KSeBr3 (space group P2_1/m); r2SCAN+rVV10; E(VB) − E(VB−1): 0.00 eV
Pb2AgK3O6 (space group C2/m); DFT-r2SCAN; E(VB) − E(VB−1): 0.12 eV
AgLiP2S6 (space group C2/c); DFT-r2SCAN; E(VB) − E(VB−1): 0.22 eV
BiMgTi(PO4)3 (space group R3c); DFT-r2SCAN; E(VB) − E(VB−1): 0.15 eV
YEr2K3S6 (space group C2/m); r2SCAN+rVV10; E(VB) − E(VB−1): 0.00 eV
Ag2BaGeSeS3 (space group P1); r2SCAN+rVV10; E(VB) − E(VB−1): 1.56 eV
IrKCs2O6 (space group Fm-3m); DFT-r2SCAN; E(VB) − E(VB−1): 0.00 eV
CaNaB5O9 (space group P2_1/c); DFT-r2SCAN; E(VB) − E(VB−1): 0.00 eV
BiNa2KBr6 (space group R3); r2SCAN+rVV10; E(VB) − E(VB−1): 0.29 eV
AlKP2S7 (space group C2); DFT-r2SCAN; E(VB) − E(VB−1): 0.11 eV
TmDyH2Cl4 (space group P-6m2); r2SCAN+rVV10; E(VB) − E(VB−1): 0.25 eV
LaNbO6Te (space group P-1); DFT-r2SCAN; E(VB) − E(VB−1): 0.06 eV
Cd2CaRb2O4 (space group C2/m); DFT-r2SCAN; E(VB) − E(VB−1): 0.00 eV
Na2FrBS3 (space group Pmmn); r2SCAN+rVV10; E(VB) − E(VB−1): 0.00 eV
Ga2P3O9F3 (space group P6_3/m); DFT-r2SCAN; E(VB) − E(VB−1): 0.00 eV
ordered SrSe0.25S0.75 (space group P4/mmm); r2SCAN+rVV10; E(VB) − E(VB−1): 0.00 eV